Calculations on a hole in corundum-structured In2O3 under strains of +2% and 0% with PBEsol with a tuned U yield a polaron self-trapping energy of 0.353 eV, a barrier for a single hop of 0.324 eV and a vertical trap depth of 1.62 eV.